monoclinic ZrO2 (space group P21/c), interstitial C, net spin 1 μB at charge +3 and 0 μB at charge +2, in a metastable form at charge +3 | r2SCAN (remark: one charge is never the lowest (negative U); such values missed their lab check) | effective phonon energy at charge +3, +3/+2 configuration coordinate 39 meV | E(q = +2, Req of q = +3) − E(q = +2, Req of q = +2) 1.41 eV | Huang–Rhys factor on the q = +2 potential energy surface, starting from the q = +3 structure 27 | effective phonon energy at charge +2, +3/+2 configuration coordinate 48 meV | luminescence band width at 0 K for capture of an electron by the defect with charge +3 0.66 eV
monoclinic HfO2 (space group P21/c, monoclinic), pair made of Hf-site Si and Hf-site Nb, net spin 1 μB at charge +2 and 0 μB at charge +1 | HSE06 (remark: the same atoms are lower as another defect; such values missed their lab check) | effective phonon energy at charge +2, +2/+1 configuration coordinate 28 meV | E(q = +1, Req of q = +2) − E(q = +1, Req of q = +1) 1.53 eV | Huang–Rhys factor on the q = +1 potential energy surface, starting from the q = +2 structure 43 | effective phonon energy at charge +1, +2/+1 configuration coordinate 32 meV | luminescence band width at 0 K for capture of an electron by the defect with charge +2 0.62 eV